DFT results

According to DFT-r2SCAN, NiV9O15 (#2) (remark: the magnetic order is undecided) has a largest atomic magnetic moment of 1.50 Bohr magnetons, a net magnetization of 0.71 T, a spin polarization ratio at the Fermi energy (absolute value) of 100 % and a lowest energy among non-FM spin configurations, referenced to FM of -23 meV per magnetic atom.

According to r2SCAN, quasi-harmonic to first order, Al2W3N6 (#193) has a r²SCAN orientation-averaged coefficient of linear thermal expansion at 300 K of 4.6 ×10⁻⁶ K⁻¹, a mean linear CTE (300–1000 K, r2SCAN) of 6.1 ×10⁻⁶ K⁻¹, a thermodynamic Gruneisen parameter γth at T = 300 K from the r2SCAN meta-GGA of 1.45, a r2SCAN thermal pressure coefficient at 300 K of 4.07 MPa/K, a linear thermal expansion coefficient along the a axis at 300 K (r2SCAN) of 4.4 ×10⁻⁶ K⁻¹ and a linear thermal expansion coefficient along the b axis at 300 K (r2SCAN) of 4.4 ×10⁻⁶ K⁻¹.

At the r2SCAN+rVV10 level, SrCuF4 (#62) shows a crystal density of 4.62 g/cm^3, an energy relative to competing phases of 50 meV per atom and a cohesive energy per atom of 4.64 eV per atom.

At the PET-MAD corrected by r2SCAN, by classical dynamics at 300 K level, MnP-type NiGe (temperature: 1100) shows a linear expansion coefficient α at 300 K from MD with a DFT-corrected force field of 14.0 ×10⁻⁶ K⁻¹.

At the DFT-r2SCAN level, Ti4Fe5Sb4 (#215) shows an elastic shear modulus of 62 GPa and a Young's modulus E of 159 GPa.

According to DFT-r2SCAN, LiSrAlF6 (LiSAF) has a calculated Eg of 8.3 eV. Measurements on it find an optical gap of 10.4 eV (optical absorption edge).

At the DFT-r2SCAN level, Ta8Nb4N12H (#38) (spin-unpolarized) shows an atomic volume of 10 A^3/atom.

According to r2SCAN+rVV10, CuNiVO4 (#63) has a formation energy of -1.8 eV per atom.

According to r2SCAN+rVV10, Sr2CdWO6 (#14) has a crystal density of 6.97 g/cm^3, an energy relative to competing phases of -10 meV per atom and a cohesive energy per atom of 5.76 eV per atom.

At the DFT-r2SCAN level, Co5Ga4Bi2 (#12) shows an atomic volume of 16 A^3/atom.

At the DFT-HSE06 level, Cs2Cu2ThS4 (#58) shows a calculated Eg (direct) of 2.88 eV, a calculated electronic band gap Eg with SOC included of 2.86 eV, a crystal density of 4.48 g/cm^3 and an energy relative to competing phases of 78 meV per atom.

At the DFT-HSE06 level, In7SnCAs7S32 (#1) shows a calculated Eg of 2.6 eV.